monoclinic Pb2Sn2HgS5 in Cm by HSE06 hybrid DFT -> theoretical width of the largest electronic gap close to EF 1.046 eV, theoretical energy separation between the highest filled and lowest empty states 1.046 eV
Sr3Sn2O7 in Cmcm, Ca substituting for Sr (8-fold site), 1 in 6 by DD-PBE0 -> theoretical width of the largest electronic gap close to EF 4.966 eV, theoretical energy separation between the highest filled and lowest empty states 4.966 eV
monoclinic MgCd2Zn5O8 in Pm by DFT (PBEsol) -> theoretical width of the largest electronic gap close to EF 0.294 eV, theoretical energy separation between the highest filled and lowest empty states 0.294 eV
monoclinic Ba2V3O9 in P21, yttrium at the vanadium position (Y_V) (site 1 of 3), substitution level 1/6 by DFT (PBEsol) -> theoretical width of the largest electronic gap close to EF 0.407 eV, theoretical energy separation between the highest filled and lowest empty states 0.407 eV
tetragonal Ba4SbBiO in I4mm, tellurium at the antimony position (Te_Sb), substitution level 1/5 by HSE06 hybrid DFT (remark: doubtful: the cells may be in different spin or electronic states, so their differences needn't come from the stated change) -> theoretical width of the largest electronic gap close to EF 0.929 eV, M_tot per cell 1 Bohr magnetons
AgInSe2O8 in C2/m by GW (G0W0 from r²SCAN) -> theoretical width of the largest electronic gap close to EF 3.986 eV, theoretical energy separation between the highest filled and lowest empty states 3.986 eV
orthorhombic Cd2Zn4S3Se3 in Pmm2, neutral selenium vacancy (V_Se) (site 2 of 3), 24-atom supercell by HSE06 hybrid DFT -> theoretical width of the largest electronic gap close to EF 1.921 eV, theoretical energy separation between the highest filled and lowest empty states 1.921 eV
cubic Fr2AgAsBr6 in Fm-3m, barium at the francium position (Ba_Fr), substitution level 1/8 by r2SCAN meta-GGA -> theoretical width of the largest electronic gap close to EF 1.054 eV, theoretical energy separation between the highest filled and lowest empty states 0.000 eV